Computed values

Calculations on ZnHfN₂ in No. 156 (at 5 GPa) with GW (G0W0 from r2SCAN) yield a calculated minimum direct energy gap of 3.726 eV.
With DFT (LDA), we obtain for corrosive sublimate in No. 156 a calculated minimum direct energy gap of 1.867 eV. Experiment gives HgCl2 (Pnma) a band gap of 4.4 eV.
With DFT (LDA), we obtain for ordered AlAs₀.₅Sb₀.₅ in No. 115 (-0.5% uniaxial strain along [110]) a calculated minimum direct energy gap of 0.606 eV.
Calculations on CdGaAsS in R3m (+2% biaxial strain in the (0001) plane, other dimensions held) with GW (G0W0 from HSE06) yield a calculated minimum direct energy gap of 1.535 eV.
Calculations on Cu₂InBTe₂Se₂ in No. 1 with hybrid DFT (HSE06) yield a calculated minimum direct energy gap of 1.568 eV.
Calculations on ordered Ga₀.₈In₀.₂Sb in No. 44 with r2SCAN0 yield a calculated minimum direct energy gap of 1.493 eV.
Calculations on GaSCl in P21/m with HSE06+D3 yield a calculated minimum direct energy gap of 4.331 eV.
Calculations on ScGaAl₂N₄ in No. 156 (-1.5% uniaxial strain along [0001], other dimensions held) with hybrid DFT (HSE06) yield a calculated minimum direct energy gap of 4.428 eV.
Calculations on SbCl₂Br in No. 1 with HISS yield a calculated minimum direct energy gap of 3.204 eV.
With hybrid DFT (HSE06), we obtain for Mg₅ZnO₆ in No. 164 (at 20 GPa) a calculated minimum direct energy gap of 6.173 eV.
Calculations on SrHOI in No. 186 with DFT (LDA) yield a calculated minimum direct energy gap of 3.485 eV.
With optB88-vdW, we obtain for MgSnO3 in P21/m (+3% biaxial strain in the (001) plane) a calculated minimum direct energy gap of 1.644 eV.
With DD-r2SCANH, we obtain for Bi2VSbO8 in I-4 (at 20 GPa) a calculated minimum direct energy gap of 3.337 eV.
With DD-RSH-CAM, we obtain for BaPtWO₆ in No. 149 a calculated minimum direct energy gap of 4.530 eV.
Calculations on Na₂YBiTe₄ in No. 10 (-2% biaxial strain in the (100) plane) with GW (G0W0 from r2SCAN) yield a calculated minimum direct energy gap of 2.353 eV.
With N12, we obtain for B₄PAsSb₂ in No. 160 a calculated minimum direct energy gap of 1.276 eV.